{"compound": "CdCo2F6(10-10) surface", "space_group": "P-31m, #162", "system": "9.0 Å film", "method": "LDA+U", "largest spin moment on one atom [μB]": 2.752}
{"compound": "AgGaSeSO8", "space_group": "Cm, #8", "method": "HSE06", "hole mass (harmonic mean over directions) [m_e]": 3.312}
{"compound": "rubidium copper trifluoride", "space_group": "I4/mcm, #140", "method": "r²SCAN+SOC", "computed band gap [eV]": 0.0}
{"compound": "ScPtZn", "space_group": "P-62m, #189", "method": "PBEsol", "bulk modulus [GPa]": 129}
{"compound": "CdSn3Se4", "space_group": "R-3m, #166", "method": "PET-OMAD-S (machine-learned potential)", "volume [Å³/atom]": 25}
{"compound": "cubic BaNbO3", "system": "N(O), 1 in 24", "method": "r2SCAN", "density of states within about 0.4 eV of the Fermi level [states/eV per atom]": 0.263}
{"compound": "LaY2ScO6(010) surface", "space_group": "Cm, #8", "system": "3.7 Å film", "method": "HSE06", "surface energy [J/m2]": 0.9}
{"compound": "CaLa2RuO6", "space_group": "P21/c, #14", "method": "BEEF-vdW", "largest spin moment on one atom [μB]": 1.461}
{"compound": "PtPd6Au2", "space_group": "C2/m, #12", "system": "neutral v(Pd) (next to 1 Au, 8 Pd and 3 Pt), 36-atom cell, from the pure elements", "method": "r²SCAN+rVV10", "defect formation energy [eV]": 1.4}
{"compound": "CaAg5In", "space_group": "I-4m2", "system": "neutral Ca vacancy, 28-atom cell, from the pure elements", "method": "GAM", "remark": "doubtful: it includes the strain energy of another functional's geometry", "defect formation energy [eV]": 1.1}
{"compound": "InAl5As6", "space_group": "R3", "system": "neutral In interstitial, 24-atom cell", "method": "PBEsol", "remark": "doubtful", "net spin moment of the cell [μB]": 0.169, "largest spin moment on one atom [μB]": 0.008}
{"compound": "AuCu2Sn3", "space_group": "P-3m1", "system": "(10-10) surface, 3.6 Å film", "method": "HSE12s", "density of states within about 0.2 eV of the Fermi level [states/eV per atom]": 0.427}
{"compound": "SrMgZn2Si2(11-20) surface", "space_group": "P-3m1, #164", "system": "4.2 Å film", "method": "WC", "electron affinity [eV]": 3.8}
{"compound": "NbRh3(111) surface", "space_group": "Pm-3m, #221", "system": "8.9 Å film", "method": "r2SCAN", "work function [eV]": 4.9}
{"compound": "RbBr2Cl", "space_group": "P-1, #2", "system": "I(Cl), 1 in 6", "method": "HISS", "computed widest gap near the Fermi level [eV]": 3.579, "computed gap between filled and empty levels [eV]": 3.579}
{"compound": "Zr2Ir2NiCuAl2", "space_group": "P-4m2, #115", "system": "neutral Ni(Al), 32-atom cell, from the pure elements", "method": "r²SCAN+rVV10", "remark": "doubtful: it includes the strain energy of another functional's geometry", "defect formation energy [eV]": 1.9}